Simulation summary

Within r2SCAN+rVV10 with HSE06 band edges, C on As's site in Ba13Sn8Si6As22 [I-42m] (site 8g at 0.19 0 0.5) (remark: further charges may be stable) is found to have an acceptor level (-/0) above E_v of 0.07 eV and an acceptor level (-/0) below E_c of 1.11 eV.
Within r2SCAN+rVV10 with HSE06 band edges, Br at the Se position (BrSe) in K2GeSe3 [P-1, no. 2] (Wyckoff 2i, x = 0.37, y = 0.81, z = 0.92, growth conditions giving the defect its lowest formation energy) is found to have a formation energy in the +1 charge state with the Fermi level at the valence band maximum of -0.27 eV, a formation energy in the 0 charge state with the Fermi level at the valence band maximum of 1.18 eV and a formation energy in the -1 charge state with the Fermi level at the valence band maximum of 2.82 eV.
I at the Te position (ITe) in Bi3SbTe6 [R-3m, no. 166] (3a site, fractional coordinates 0, 0, 0, growth limit where the defect forms most readily) was studied in r2SCAN+rVV10 with HSE06 band edges, where its defect formation energy with E_F halfway between the VBM and CBM equals 0.72 eV.
Within r2SCAN with HSE06 band edges, C at the P position (CP) in CuAu-ordered GaInP2 (at the allowed chemical potentials that minimize its formation energy) is found to have a formation energy in the -1 charge state with the Fermi level at the valence band maximum of 2.83 eV.